Calculated properties

stannic sulfide (R-3m), temperature: 300 K / r2SCAN+rVV10 / phonon frequency below which 50% of the heat is carried 57 cm⁻¹ / phonon frequency below which 90% of the heat is carried 135 cm⁻¹
diarsenic pentasulfide (C2/c) / r2SCAN+rVV10 / nearest-neighbour S–S distance 1.98 angstrom / nearest-neighbour bond length d(As–S) 2.25 angstrom